Calculated properties

compound, symmetry, theory, remark, result
tetragonal IrKCl2F4, "P42/mcm, tetragonal", DFT-HSE06, -, calculated smallest valence-to-conduction band separation at the same k-point 1.62 eV
monoclinic C6H6N2O8U, "Pc, monoclinic", DFT-HSE06, -, calculated smallest valence-to-conduction band separation at the same k-point 4.03 eV; calculated E_gap with SO coupling 3.85 eV; calculated direct band gap with SOC 3.85 eV
monoclinic CoSrKBr5, "C2/c, monoclinic", DFT-HSE06, -, calculated smallest valence-to-conduction band separation at the same k-point 4.34 eV
Na5VO5, Pbcm, DFT-HSE06, -, calculated smallest valence-to-conduction band separation at the same k-point 3.70 eV; calculated E_gap with SO coupling 3.67 eV
Cs2ZrF6, P-3m1, DFT-r2SCAN, -, calculated smallest valence-to-conduction band separation at the same k-point 7.72 eV
cubic PaCeBa2O6, "Fm-3m, cubic", DFT-HSE06, -, calculated smallest valence-to-conduction band separation at the same k-point 2.34 eV
monoclinic zirconium tetrafluoride (ZrF4), "P21/c, monoclinic", DFT-r2SCAN, -, calculated smallest valence-to-conduction band separation at the same k-point 6.32 eV
monoclinic Ca5Ge2N6, "C2/m, monoclinic", DFT-HSE06, -, calculated smallest valence-to-conduction band separation at the same k-point 3.56 eV; calculated E_gap with SO coupling 3.42 eV
orthorhombic Cd2OS, "Cmc21, orthorhombic", DFT-HSE06, -, calculated smallest valence-to-conduction band separation at the same k-point 1.15 eV; calculated E_gap with SO coupling 1.06 eV
rhombohedral V6BaSe8, "R-3, rhombohedral", DFT-HSE06, -, calculated smallest valence-to-conduction band separation at the same k-point 0.94 eV
BaSr3Si2, Pmc21, DFT-HSE06, -, calculated smallest valence-to-conduction band separation at the same k-point 0.54 eV; calculated E_gap with SO coupling 0.54 eV
rhombohedral VPb2Br6, "R-3, rhombohedral", r2SCAN+U+rVV10, -, calculated smallest valence-to-conduction band separation at the same k-point 2.04 eV; calculated E_gap with SO coupling 1.48 eV
hexagonal CuEr3SiS7, "P63, hexagonal", DFT-HSE06, 4f levels left out, calculated smallest valence-to-conduction band separation at the same k-point 3.09 eV
orthorhombic YGdO3, "Pnma, orthorhombic", DFT-HSE06, -, calculated smallest valence-to-conduction band separation at the same k-point 5.71 eV
cubic cadmium peroxide, "Pa-3, cubic", DFT-HSE06, -, calculated smallest valence-to-conduction band separation at the same k-point 3.19 eV; calculated E_gap with SO coupling 3.15 eV
orthorhombic SnMnMgO4, "Imma, orthorhombic", DFT-HSE06, -, calculated smallest valence-to-conduction band separation at the same k-point 2.88 eV; calculated E_gap with SO coupling 2.88 eV